Simulation summary

Compound & Symmetry & System & Functional & Remark & ⁹¹Zr dipolar hyperfine term T (A∥ = a$_{iso}$ + 2T) [MHz] \\
\hline
monoclinic zirconium dioxide & P2$_1$/c & nitrogen–hydrogen complex (N$_{O}$–H$_{i}$), charge -1, spin 1/2, on the O site with 3 Zr at a mean 2.09 Å, about C1 symmetry, nucleus: Zr with 6 O at 2.13 to 2.28 Å, 1 N at 2.17 Å and 1 H at 2.41 Å, with the most spin & DD-PBE0 on HSE06 geometries & hardly checked against measurements for such a metal; this charge is never the stable one; the orbital term is left out, and may be large; the isotropic part lacks core polarization & -8.78 \\